Simulation summary

Crystal; System; Method; Remark; log10 of the relative uptake rate on Mo(110) versus Si3N4 at 250 °C; log10 of the relative uptake rate on Mo(110) versus Si3N4 at 400 °C
clean Mo(110) vs. a-Si3N4 bearing 4.3 NH2/nm² and 4.3 NH/nm²; "initial uptake of MoCl5 after the inhibitor imidazole (100 Pa; a full layer wherever it stays), precursor partial pressure 10 Pa"; transition-state theory on rev-vdW-DF2//r2SCAN+rVV10 (no better than guessing on published processes); "this method missed its lab check on sticking probabilities; first steps on ideal surfaces, not a film's selectivity; one patch of a glass that a learned potential made; the slab has a lower form; this approach missed its lab check on selectivity; uptake on Mo(110) may be too high; uptake on Si3N4 is rough"; 0.0; 0.5